{"compound": "trigonal Ho2O2Se (0001)/rhombohedral aluminum fluoride (10-11) interface", "method": "r2SCAN+rVV10", "interfacial work of separation [J/m²]": 1.29, "minimum interfacial distance [angstrom]": 1.82, "interfacial dipole energy [eV]": -3.35}
{"compound": "cubic Ni3Ge (110)/tungsten (110) (Im-3m) interface, coincidence cell 2", "method": "r2SCAN+rVV10", "interfacial work of separation [J/m²]": 5.49, "minimum interfacial distance [angstrom]": 2.43, "Φ(Ni3Ge) − Φ(W) [eV]": -0.854}
{"compound": "CrIrO4", "space_group": "I41md, tetragonal", "method": "DFT (r2SCAN)", "average volume per atom [A^3/atom]": 10.1}
{"compound": "Pnma Sr2Ge(100) on P3221 SiO2(10-10)", "method": "r2SCAN+rVV10", "minimum interfacial distance [angstrom]": 2.40}
{"compound": "hexagonal erbium (10-10)/monoclinic SrGa4O7 (100) interface", "method": "r2SCAN+rVV10", "remark": "this method failed a lab check: work of separation", "interfacial work of separation [J/m²]": 4.82}
{"compound": "magnesium oxide (001)/osmium (0001) interface", "method": "r2SCAN+rVV10 with HSE06 band edges", "n-SBH [eV]": 4.54}
{"compound": "cubic rhodium (100)/tetragonal AgLaOS (001) interface", "method": "r2SCAN+rVV10", "minimum interfacial distance [angstrom]": 2.35, "interfacial dipole energy [eV]": 2.54}
{"compound": "hexagonal cadmium sulfide (10-10)/cubic CsHgF3 (100) interface", "method": "r2SCAN+rVV10", "interfacial work of separation [J/m²]": 0.829, "minimum interfacial distance [angstrom]": 2.24, "interfacial dipole energy [eV]": 0.855}
{"compound": "Be2Sn2SbP3", "space_group": "C2", "method": "DFT (r2SCAN)", "net spin moment [μ_B/atom]": 0.00}
{"compound": "aluminum nitride/gallium nitride on AlN(0001)", "measured": "the interface of AlN with GaN (wurtzite): valence band offset 0.6 eV (GaN's edge is the higher, nanostructure, nonpolar, nanorod heterostructure, photoelectron spectroscopy)", "method": "HSE06 + spin-orbit coupling", "remark": "this method failed a lab check: barrier for holes", "valence band discontinuity ΔEv (positive if higher in AlN) [eV]": -0.896}
{"compound": "cubic gold (110)/tetragonal cadmium tin phosphide (110) Schottky contact", "method": "r2SCAN+rVV10 with HSE06 band edges", "remark": "this method failed a lab check: a barrier's change between two metals on one substrate", "n-SBH [eV]": 0.414, "p-SBH [eV]": 0.785}
{"compound": "HfS2 on MoTeS", "method": "r2SCAN+rVV10 with HSE06 band edges", "conduction band discontinuity ΔEc (positive if higher in HfS2) [eV]": -0.111}
{"compound": "cubic rhodium (110)/tetragonal yttrium phosphate (100) interface", "method": "r2SCAN+rVV10", "remark": "this method failed a lab check: work of separation", "interfacial work of separation [J/m²]": 0.984}
{"compound": "tetragonal Hf3Te2 (001)/rhombohedral Zr3O (10-11) interface", "method": "r2SCAN+rVV10", "interfacial work of separation [J/m²]": 1.45, "minimum interfacial distance [angstrom]": 2.70, "Φ(Hf3Te2) − Φ(Zr3O) [eV]": 0.856}
{"compound": "Al0.375Ga0.625N/In0.0625Al0.0625Ga0.875N on GaN(0001)", "method": "HSE06 + spin-orbit coupling", "conduction band discontinuity ΔEc (positive if higher in In0.0625Al0.0625Ga0.875N) [eV]": -0.530, "calculated bandgap of Al0.375Ga0.625N [eV]": 3.88, "calculated bandgap of In0.0625Al0.0625Ga0.875N [eV]": 3.07}
{"compound": "cubic MgPd (111)/trigonal ditantalum nitride (0001) interface", "method": "r2SCAN+rVV10", "interfacial work of separation [J/m²]": 3.63, "minimum interfacial distance [angstrom]": 2.50, "Φ(MgPd) − Φ(Ta2N) [eV]": -0.528}
{"compound": "cubic copper tantalum sulfide (110)/cubic boron phosphide (110) stack", "method": "r2SCAN+rVV10 with HSE06 band edges", "valence band discontinuity ΔEv (positive if higher in Cu3TaS4) [eV]": -0.504, "conduction band discontinuity ΔEc (positive if higher in Cu3TaS4) [eV]": 0.393}
{"compound": "cubic BaMoO3 (111)/cubic gold (111) interface", "method": "r2SCAN+rVV10", "interfacial work of separation [J/m²]": 2.40, "minimum interfacial distance [angstrom]": 2.75, "Φ(BaMoO3) − Φ(Au) [eV]": -1.26}
{"compound": "orthorhombic titanium monoboride (001)/rhombohedral rubidium iodate (11-20) interface", "method": "r2SCAN+rVV10", "remark": "this method failed a lab check: work of separation", "interfacial work of separation [J/m²]": 3.21}
{"compound": "hexagonal tungsten mononitride (10-10)/tetragonal lead titanate (100) interface", "method": "r2SCAN+rVV10", "remark": "this method failed a lab check: work of separation", "interfacial work of separation [J/m²]": 1.33}
{"compound": "cubic strontium fluoride (110)/tetragonal InGaAs2 (100) [zincblende (110)] stack", "method": "r2SCAN+rVV10 with HSE06 band edges", "valence band discontinuity ΔEv (positive if higher in SrF2) [eV]": -5.61, "conduction band discontinuity ΔEc (positive if higher in SrF2) [eV]": 2.91}
{"compound": "amorphous Al0.7Ho0.3O1.5 on GaN", "method": "DFT (r2SCAN)", "remark": "a learned potential made the glass", "ρ (insulator) [g/cm³]": 4.90, "electronic dielectric constant of the gate insulator": 3.00}
{"compound": "silver (111)/1L tin diselenide junction", "method": "r2SCAN+rVV10", "unrelaxed work of adhesion [J/m²]": 1.09, "monolayer–substrate separation [angstrom]": 2.39, "work function Φ of the contact [eV]": 4.48, "change in vacuum level upon adsorption of the 2D material [eV]": 0.523}
{"compound": "I4/m Nb21S8(100) on R-3m Al4C3(0001)", "method": "r2SCAN+rVV10", "remark": "this method failed a lab check: work of separation", "interfacial work of separation [J/m²]": 1.85}